We ran r2SCAN on orthorhombic AsCa₂MgP (space group Cmc2₁) and found that its theoretical electronic band gap E_g in the nonpolar reference state is 0.37 eV. When orthorhombic Ba₂MoO₅ (space group Pna2₁) is calculated with r2SCAN, the theoretical electronic band gap E_g in the nonpolar reference state is 2.49 eV. We ran r2SCAN on rhombohedral MgO₆WZn₂ (space group R3) and found that its theoretical electronic band gap E_g in the nonpolar reference state is 3.18 eV. When orthorhombic Cu₂Se₃Si (space group Cmc2₁) is calculated with r2SCAN, the theoretical electronic band gap E_g in the nonpolar reference state is 1.00 eV.